According to r2SCAN+rVV10, atomic N adsorbed on Si0.5Ge0.5(100)-(2×1), with one Cl on each dimer atom (coverage 0.82 per nm²) (remark: one random arrangement of the alloy; a bond of the surface opens) has a shortest bond from adsorbate N to surface Si of 1.75 Å. According to r2SCAN+rVV10, BuNH2 adsorbed on amorphous Si3N4 with 4.3 NH2 and 4.3 NH per nm² (non-dissociative adsorption, θ = 0.86 nm⁻²) (remark: one small patch, and a learned potential made the glass; the surface is metastable, as it has a lower form; a bond of the surface opens) has a shortest bond from adsorbate N to surface Si of 1.89 Å, a shortest hydrogen bond (N-H···N), adsorbate H to acceptor of 1.89 Å, a largest adsorption-induced change in C-N bond length of 0.030 Å and a largest adsorption-induced change in N-H bond length of 0.030 Å. According to rev-vdW-DF2, adsorbed NO on the Si-terminated (011) facet of PtSi (axes chosen so that b < a < c) has a shortest N–Si bond length between adsorbate and surface of 1.82 Å, a shortest N–Pt bond length between adsorbate and surface of 2.32 Å, a shortest O–Si bond length between adsorbate and surface of 1.72 Å and a N–O bond distance in the adsorbate of 1.48 Å. At the r2SCAN+rVV10 level, trisilylamine adsorbed on dried amorphous SiO2, with strained, exposed Si and 1.4 free OH per nm² (non-dissociative adsorption, θ = 0.69 nm⁻²) (remark: one small patch, and a learned potential made the glass; the surface is metastable, as it has a lower form; at best metastable, as a reacted form is lower in r2SCAN+rVV10) shows a shortest bond from adsorbate N to surface Si of 1.90 Å, a largest adsorption-induced change in Si-N bond length of 0.103 Å and a largest adsorption-induced change in Si-H bond length of -0.017 Å. According to rev-vdW-DF2, CH3NCH2 adsorbed on Si-terminated MnP-type RhSi(011) (axes b < a < c) has a shortest N–Si bond length between adsorbate and surface of 1.91 Å, a maximum C-H bond length within the adsorbate of 1.10 Å and a maximum C-N bond length within the adsorbate of 1.47 Å. At the rev-vdW-DF2 level, NH3 adsorbed on bare CoSi2(111), ending in a Si-Co-Si trilayer (coverage 0.91 per nm², intact) shows a shortest bond from adsorbate N to surface Si of 1.98 Å. According to rev-vdW-DF2, CH3C(CH3)N(ads) on NiSi2(111) with Si termination has a shortest N–Si bond length between adsorbate and surface of 1.71 Å, an internal C-C bond length of the adsorbate of 1.50 Å and a C–N bond distance in the adsorbate of 1.28 Å. At the rev-vdW-DF2 level, N(CH3)2 adsorbed on Si-terminated hexagonal MoSi2(10-11) shows a shortest N–Si bond length between adsorbate and surface of 1.89 Å, a C–H bond distance in the adsorbate of 1.10 Å and a maximum C-N bond length within the adsorbate of 1.49 Å. According to rev-vdW-DF2, NH2(ads) on TiSi(210) (Si-term., b < c < a) has a shortest N–Si bond length between adsorbate and surface of 1.88 Å, a shortest N–Ti bond length between adsorbate and surface of 2.16 Å and a maximum N-H bond length within the adsorbate of 1.03 Å. At the rev-vdW-DF2 level, adsorbed SiClN(CH3)2 on the Si-terminated (011) facet of IrSi (axes chosen so that b < a < c) shows a shortest N–Si bond length between adsorbate and surface of 1.96 Å, a shortest Si–Ir bond length between adsorbate and surface of 2.32 Å, a shortest adsorbate-surface Si-Si bond length of 2.80 Å, a C–N bond distance in the adsorbate of 1.49 Å, a N–Si bond distance in the adsorbate of 1.92 Å and a Si–Cl bond distance in the adsorbate of 2.09 Å. According to rev-vdW-DF2, NO adsorbed on Si-terminated TaSi2(10-12) (remark: the surface itself rearranges) has a shortest N–Si bond length between adsorbate and surface of 1.79 Å, a shortest N–Ta bond length between adsorbate and surface of 2.10 Å, a shortest O–Ta bond length between adsorbate and surface of 2.00 Å and a N–O bond distance in the adsorbate of 1.42 Å. According to rev-vdW-DF2, SiH3N(CH3)2* on Ni/Si-terminated NiSi(111) precovered with 1.7 CH2CHCH2/nm² (lateral cell area: 1.16 nm²) (remark: an adsorbed state may be short-lived) has a shortest N–Si bond length between adsorbate and surface of 2.01 Å, a shortest Si–Ni bond length between adsorbate and surface of 2.36 Å, a shortest adsorbate-surface Si-Si bond length of 2.58 Å, a shortest H–Ni bond length between adsorbate and surface of 1.55 Å, a C–N bond distance in the adsorbate of 1.49 Å and a N–Si bond distance in the adsorbate of 1.96 Å. At the rev-vdW-DF2 level, SiN(C(CH3)(NCH3))(CH3) at the Co/Si-terminated CoSi(100) surface shows a shortest N–Si bond length between adsorbate and surface of 1.92 Å, a shortest N–Co bond length between adsorbate and surface of 2.03 Å, a shortest C–Co bond length between adsorbate and surface of 2.36 Å, a shortest Si–Co bond length between adsorbate and surface of 2.33 Å, a shortest adsorbate-surface Si-Si bond length of 2.47 Å and a maximum C-N bond length within the adsorbate of 1.48 Å. According to rev-vdW-DF2, CH3NH adsorbed on Si-terminated NbSi2(10-12) has a shortest N–Si bond length between adsorbate and surface of 1.81 Å, a shortest N–Nb bond length between adsorbate and surface of 2.31 Å, a C–H bond distance in the adsorbate of 1.10 Å, a C–N bond distance in the adsorbate of 1.48 Å and a N–H bond distance in the adsorbate of 1.03 Å. At the rev-vdW-DF2 level, SiClN(CH3)2/C49-TiSi2(021) (Si-terminated, a < c < b) shows a shortest N–Si bond length between adsorbate and surface of 2.00 Å, a shortest adsorbate-surface Si-Si bond length of 2.37 Å, a shortest Si–Ti bond length between adsorbate and surface of 2.52 Å, a maximum C-N bond length within the adsorbate of 1.49 Å, a N–Si bond distance in the adsorbate of 1.88 Å and a Si–Cl bond distance in the adsorbate of 2.10 Å. At the rev-vdW-DF2 level, SiCl2N(C(CH3)(NCH3))(CH3) adsorbed on Ru/Si-terminated CsCl-type RuSi(110) shows a shortest N–Si bond length between adsorbate and surface of 1.89 Å, a shortest Si–Ru bond length between adsorbate and surface of 2.33 Å, a maximum C-N bond length within the adsorbate of 1.47 Å, an internal C-C bond length of the adsorbate of 1.50 Å, a N–Si bond distance in the adsorbate of 1.85 Å and a Si–Cl bond distance in the adsorbate of 2.12 Å. At the rev-vdW-DF2 level, atomic N adsorbed on Ni-terminated δ-Ni2Si(100) (axes b < a < c) shows a shortest N–Si bond length between adsorbate and surface of 1.77 Å and a shortest N–Ni bond length between adsorbate and surface of 1.86 Å. At the rev-vdW-DF2 level, SiClN(CH3)2 adspecies on the Si termination of tetragonal WSi2(112) shows a shortest N–Si bond length between adsorbate and surface of 1.97 Å, a shortest adsorbate-surface Si-Si bond length of 2.30 Å, a shortest Si–W bond length between adsorbate and surface of 2.45 Å, a C–N bond distance in the adsorbate of 1.49 Å, a N–Si bond distance in the adsorbate of 1.87 Å and a Si–Cl bond distance in the adsorbate of 2.10 Å. According to r2SCAN+rVV10, NH2 on Si(100)-(2×1) with each dimer atom capped by a single Cl (non-dissociative adsorption, θ = 0.85 nm⁻²) (remark: at best metastable, as a reacted form is lower in r2SCAN+rVV10; a bond of the surface opens) has a shortest bond from adsorbate N to surface Si of 1.72 Å and a largest adsorption-induced change in N-H bond length of -0.011 Å. At the rev-vdW-DF2 level, SiF2N(CH3)2(ads) on Mo3Si(110) with Si termination shows a shortest N–Si bond length between adsorbate and surface of 1.97 Å, a shortest Si–Mo bond length between adsorbate and surface of 2.49 Å, a shortest adsorbate-surface Si-Si bond length of 2.75 Å, a maximum C-N bond length within the adsorbate of 1.49 Å, a N–Si bond distance in the adsorbate of 1.91 Å and a Si–F bond distance in the adsorbate of 1.62 Å.